compound  space group  functional  modulus of elasticity in shear [GPa]  Young modulus [GPa]  ν  calculated density [g/cm^3]  B [GPa]  universal anisotropy factor AU  experimental value
Mg6IrGa2  P-62m  r2SCAN  39.3  97.2  0.24  4.71  60.9  0.08  -
MgTi3N  Cmcm  r2SCAN  56.5  144  0.27  4.01  95.8  2.1  -
SrPtZnAl  R3m  r2SCAN  30.8  80.2  0.30  6.83  63.6  2.6  -
C2H6O6P2Pu  P21/c  r2SCAN+rVV10  9.9  25.4  0.29  3.65  19.8  1.7  -
calcium tellurate  I41/a  r2SCAN  41.2  107  0.29  4.87  85.2  0.57  -
Nb5Se4  I4/m  r2SCAN  54.5  142  0.31  7.60  122  1.6  -
PtAu2Sn2Ge2  C2/m  r2SCAN  30.9  83.6  0.35  11.1  92.5  1.8  -
Ru2AuAl3  Cmmm  r2SCAN  112  282  0.26  9.57  199  0.03  -
Rh2Pt3Cu  P4/mmm  r2SCAN  99.3  262  0.32  16.6  244  0.35  -
Y3NiRh2In3  P-62m  r2SCAN  37.1  99.2  0.34  7.84  102  0.67  -
Ca6AgGa2  P42/mnm  r2SCAN  19.7  48.7  0.24  3.06  30.6  0.15  -
LaRh2Zn4  P42/mnm  r2SCAN  25.0  69.7  0.40  8.48  111  0.74  -
BaCuCr2O8  P-1  r2SCAN  29.5  74.3  0.26  4.50  47.4  1.4  -
CsYZnTe3  Cmcm  r2SCAN+rVV10  14.7  36.3  0.24  5.21  21.6  1.2  density = 5.229 g/cm³ (orthorhombic, 153 K, X-ray density)
Cu3Se2S  Cmcm  r2SCAN  23.6  64.3  0.36  5.69  76.5  1.3  -
CaPd2Cu3  P6/mmm  r2SCAN  50.2  131  0.31  7.72  114  0.15  -
Ca2Ir4GeAs3  P-4m2  r2SCAN  52.1  140  0.35  10.6  151  0.06  -
SrHf(PO4)2  C2/m  r2SCAN  43.9  108  0.23  4.55  59.2  1.1  -
Y4Pd2Zn  R-3m  r2SCAN  24.4  65.6  0.34  6.19  70.0  0.81  -
HfTiSbAs  P63mc  r2SCAN  67.5  169  0.25  8.60  115  0.88  -
PrCo3Ga2  P6/mmm  r2SCAN  46.5  123  0.33  8.16  118  0.03  -
Cu6ScO8  Fm-3m  r2SCAN  42.7  117  0.37  4.90  152  0.04  -
BaSrAs2  P-62m  r2SCAN+rVV10  22.7  57.6  0.27  4.69  41.3  0.17  -
Ca3Zn4Al2  C2/m  r2SCAN  27.7  69.8  0.26  3.70  45.5  1.7  -
Y2CuZnAs2O2  P-4m2  r2SCAN  40.9  106  0.29  6.03  83.3  0.45  -
BiSiTe3  P-31m  r2SCAN+rVV10  12.6  32.0  0.27  6.11  20.6  2.2  -
Ti4VRh3  I4/mmm  r2SCAN  70.7  189  0.34  7.85  195  0.36  -
LaPdAu  P-62m  r2SCAN  25.9  71.1  0.37  10.9  91.3  0.21  -
AlSnO(BO3)  Pnma  r2SCAN  67.7  165  0.22  4.60  95.0  1.4  -
BaCr(AsO4)2  C2/m  r2SCAN+U  42.7  105  0.23  4.58  56.3  0.72  -
(H3O)CdCl3  Pnma  r2SCAN+rVV10  6.9  18.1  0.31  2.99  14.9  1.0  -
CaHfPt2  P4/mmm  r2SCAN  43.1  114  0.32  12.6  107  0.14  -